DFT results

| Formula | Symmetry | Functional | Enthalpy of formation [eV atom⁻¹] |
|---|---|---|---|
| Ca2Ni2Ga3 | C2/m | MACE-MPA-0 (machine-learned potential) | -0.48 |